We ran r2SCAN on the nearest metal to an H on metal at an O vacancy holding one H (charge +1) in amorphous InGaZnO4 of low density (5.53 g/cm³) (remark: such values missed their lab check, which had only other elements; a learned potential made the glass; some sites aren't minima in HSE06; some sites include a lasting rearrangement of the glass) and found that its average absolute ¹¹⁵In quadrupole coupling constant C_Q over 6 sites occupied by In is 243 MHz, its minimum magnitude of the ¹¹⁵In quadrupolar coupling constant C_Q over 6 In sites is 181 MHz, its ¹¹⁵In quadrupole coupling e²qQ/h (C_Q), largest magnitude among 6 sites occupied by In is 315 MHz and its 1σ dispersion in the magnitude of C_Q (e²qQ/h) for ¹¹⁵In over 6 indium sites is 53 MHz.